We ran PBEsol+D3(BJ) on AgSnSb (F-43m) (+0.75% uniaxial strain along [001]) (remark: without LO-TO splitting) and found that its top optical phonon is 124 cm⁻¹.

We ran SevenNet-0 (machine-learned potential) on Hf₂Ta₃N₄ (P-3m1) (remark: without LO-TO splitting) and found that its top optical phonon is 461 cm⁻¹.

We ran PBEsol on ordered In₀.₈Al₀.₂Sb (R3m) (remark: without LO-TO splitting) and found that its top optical phonon is 304 cm⁻¹.

When Fe₃Al (triiron aluminide) (Fm-3m) ((111) plane strained biaxially by +1.2%) is calculated with PET-OMat-S (machine-learned potential) (remark: without LO-TO splitting), the top optical phonon is 354 cm⁻¹.

We ran PBEsol on CdHgZn3Te5 (Imm2) (remark: without LO-TO splitting) and found that its top optical phonon is 189 cm⁻¹.

When Ca₃InO (Pm-3m) is calculated with MACE-MPA-0 (machine-learned potential) (remark: without LO-TO splitting), the top optical phonon is 250 cm⁻¹.

We ran LC-ωPBE on Ba₂LaNbO₆ (C2/m) (uniaxial [100] strain of +2%, laterally clamped) (remark: without LO-TO splitting) and found that its top optical phonon is 793 cm⁻¹.

When Hf₂ZrS₄Te₂ (P3m1) (P = 1 GPa) is calculated with r2SCAN+D3(BJ) (remark: without LO-TO splitting), the top optical phonon is 321 cm⁻¹.

We ran PET-OMat-S (machine-learned potential) on CdZn₅S₄Se₂ (P3m1) (remark: without LO-TO splitting) and found that its top optical phonon is 323 cm⁻¹.

We ran PBEsol+D3 on BiN₂F₅ (Immm) (remark: doubtful: it relaxed to a cell whose proportions differ from the given one's by over 8%; without LO-TO splitting) and found that its top optical phonon is 2311 cm⁻¹.

We ran MACE-MPA-0 (machine-learned potential) on TaNi₂Ag (P4/mmm) (remark: without LO-TO splitting) and found that its top optical phonon is 176 cm⁻¹.

We ran PBEsol on ordered CdS₀.₇₅Te₀.₂₅ (Cm) ([100] axis strained uniaxially by -0.5%) (remark: without LO-TO splitting) and found that its top optical phonon is 279 cm⁻¹.